cubic perovskite CaVO3 was studied in SCAN+rVV10, where its calculated E_g equals 0.00 eV.

Na2AgAsS4 (I-4, tetragonal) was studied in LAK (remark: doubtful: it includes the strain energy of another functional's geometry), where its ΔH_f equals -0.73 eV atom⁻¹.

MgYCu2 (P63/mmc) was studied in SevenNet-0 (machine-learned potential) (remark: without LO-TO splitting), where its highest Γ-point phonon frequency equals 225 cm^-1.

TaCr8 (I4/mmm) was studied in AM05, where its electronic DOS in a window of about ±0.2 eV centered on the Fermi energy equals 0.640 states/eV per atom.

Within DFT-LDA, the Ir-Co-Ag-Al compound IrCo2AgAl4 (R-3m, rhombohedral) (in the IrCo2NiAl4 lattice) is found to have a calculated E_g of 0.00 eV.

InAlP2 (P3m1) (on the lattice of InAlAs2) was studied in AK13, where its m_e* equals 0.21 m_e.

Within PBEsol+DMFT, the Mo-Co-Pt compound Mo3Co3Pt (R3m, rhombohedral) (at p = 8 GPa) is found to have a maximum long-time d-shell magnetic moment in the paramagnetic phase of 0.503 μB, a largest instantaneous d-shell magnetic moment of 1.755 μB and a quasiparticle mass enhancement of 1.575.

NiCu6In (P-6m2) was studied in PET-OMat-S (machine-learned potential) (remark: without LO-TO splitting), where its highest Γ-point phonon frequency equals 243 cm^-1.

titanium tantalum oxide (TiTaO4) (Pnc2, orthorhombic) was studied in r²SCAN, where its total magnetic moment per atom equals 0.17 μB per atom.

ScTaN2O (P4mm, tetragonal) (at p = 10 GPa) was studied in MACE-MPA-0 (machine-learned potential), where its Hill-averaged shear modulus G_H equals 25.75 GPa, its Hill-averaged Young's modulus equals 69.83 GPa, its c11 equals 240.1 GPa, its c12 equals 84.36 GPa, its c13 equals 99.99 GPa and its c33 equals 68.74 GPa.

Within HSE, InSiP (R3m, rhombohedral) is found to have a ΔH_f of -0.16 eV atom⁻¹.

Within r²SCAN, nickel silicide (Ni5Si) (Cmmm, orthorhombic) (nonmagnetic calculation) is found to have a unit-cell edge length a of 3.507 Å, a length of lattice vector b of 10.21 Å, a unit-cell parameter c of 3.487 Å, a density of 8.553 g cm⁻³ and a nearest-neighbor distance averaged over all atoms of 2.420 Å.